crystal	space group	system	functional	remark	result
tetragonal intermetallic IrCo2Ni2Al5	P4mm	-	MVS	-	density of states within about 0.2 eV of the Fermi energy 0.315 states/eV per atom; spin polarisation of the electronic states near the Fermi level 20.10 %; maximum local spin moment 0.824 Bohr magnetons
monoclinic intermetallic BaPdIn	C2/m	(001) face, 17.1-Å-thick slab	DFT-r2SCAN	-	density of states within about 0.2 eV of the Fermi energy 0.621 states/eV per atom
intermetallic CaPtZn3	-	film with its surfaces parallel to the (110) planes, approximately 10 Å in thickness, {112}-oriented in the parent tetragonal frame, barium in place of the outermost calcium	DFT-HSE06	doubtful	density of states within about 0.2 eV of the Fermi energy 0.340 states/eV per atom
MgZn2-type Ni2U	-	(10-10) face, 8.4-Å-thick slab	DFT-PBEsol	-	density of states within about 0.2 eV of the Fermi energy 1.847 states/eV per atom; spin polarisation of the electronic states near the Fermi level 44.32 %; maximum local spin moment 1.463 Bohr magnetons